formula; system; functional; remark; binding energy Eb of the carbon 1s level with respect to the vacuum level of the surface without adsorbates (calibrated to one measured line) [eV]
dehydrated amorphous SiO2 surface exposing strained silicon atoms and bearing 1.4 free OH groups per square nanometer; C atom (bonded to 2 C and Si) of intact adsorbed SiPh(OMe)3, areal coverage of 0.69 per square nanometer; HSE06 ΔSCF on r2SCAN+rVV10 geometries; "its lab check passed, but had no case like this; one small patch, and a learned potential made the glass; the surface is metastable, as it has a lower form; at best metastable, as a reacted form is lower"; 290.57